Crystal, Symmetry, Case, Functional, Remark, Result
HfNbMn2(110) surface, P4/mmm, 8.7 Å slab, DFT (LDA), -, "near-Fermi-level density of states (DOS, window half-width ≈ 0.2 eV) 1.109 states/eV per atom; spin polarisation of the electronic states near the Fermi level -25.87 %; largest on-site spin moment 1.414 μ_B"
Pd3AgCu2(10-10) surface, P-3m1, 9.4 Å slab, r2SCAN+SOC, -, "near-Fermi-level density of states (DOS, window half-width ≈ 0.2 eV) 0.533 states/eV per atom"
V5W4Ru, P4/mmm, -, DFT-HSE06, -, "near-Fermi-level density of states (DOS, window half-width ≈ 0.2 eV) 0.451 states/eV per atom"
NbW4Mo2(010) surface, Fmm2, 8.9 Å slab, rev-vdW-DF2, -, "near-Fermi-level density of states (DOS, window half-width ≈ 0.2 eV) 0.785 states/eV per atom"
Mg2Pt4Pd2B, I4/mmm, -, DFT-r2SCAN, -, "near-Fermi-level density of states (DOS, window half-width ≈ 0.2 eV) 0.445 states/eV per atom"
Ca3Zn2Ge4, C2/m, "(010) surface, 4.2 Å film", HISS, -, "near-Fermi-level density of states (DOS, window half-width ≈ 0.2 eV) 0.243 states/eV per atom"
VSiSb(100) surface, P4/nmm, 5.3 Å slab, DFT-HSE06, doubtful, "near-Fermi-level density of states (DOS, window half-width ≈ 0.2 eV) 0.259 states/eV per atom"
Ca3Mg4(10-10) surface, P63/m, 8.1 Å slab, DFT (LDA), -, "near-Fermi-level density of states (DOS, window half-width ≈ 0.2 eV) 0.924 states/eV per atom"
InBi, Pmmn, "(010) surface, 11.3 Å film", HISS+SOC, doubtful, "near-Fermi-level density of states (DOS, window half-width ≈ 0.2 eV) 0.427 states/eV per atom"
FeCo3Pd3(010) surface, Imm2, 8.9 Å slab, DFT-PBEsol, -, "near-Fermi-level density of states (DOS, window half-width ≈ 0.2 eV) 1.122 states/eV per atom; spin polarisation of the electronic states near the Fermi level -68.84 %; largest on-site spin moment 2.997 μ_B"
MnAu5Cu6(001) surface, Immm, 11.8 Å slab, DFT-HSE06, -, "near-Fermi-level density of states (DOS, window half-width ≈ 0.2 eV) 0.270 states/eV per atom; spin polarisation of the electronic states near the Fermi level -0.55 %; largest on-site spin moment 4.405 μ_B"
Pt2NiCu3(100) surface, C2/m, 7.8 Å slab, DFT-HSE06, -, "near-Fermi-level density of states (DOS, window half-width ≈ 0.2 eV) 0.370 states/eV per atom"